DFT results

| formula | symmetry | system | theory | remark | result |
|---|---|---|---|---|---|
| RhRb3O4 | No. 139 | - | DFT (r2SCAN) | doubtful: the gap is so narrow that the bands may be crossed or inverted | theoretical E_g 0.11 eV |
| Co2IrNb | No. 38 | - | r²SCAN-L | - | average DOS within approximately ±0.2 eV of the Fermi level 0.784 states/eV per atom |
| Hf3Si3N8 | R3 | +4.5% biaxial strain in the (0001) plane, other dimensions held | MS2 | - | theoretical min. direct gap 2.918 eV |
| LaPtIn4Ga2 | P4/mmm | +3% biaxial strain in the (001) plane, other dimensions held | DFT (r2SCAN) | - | average DOS within approximately ±0.2 eV of the Fermi level 0.315 states/eV per atom; total energy per atom referenced to zero strain 20.45 meV atom⁻¹; avg. in-plane stress (+ = tension) 4.454 GPa |